Computed values

compound	functional	remark	reaction energy at infinite separation of the adsorbed species [eV]
NO* ⟶ N* + O* at the Si-terminated RhSi(011) surface (MnP structure, lattice constants b < a < c)	r²SCAN+rVV10//rev-vdW-DF2	not checked against measurements	-1.20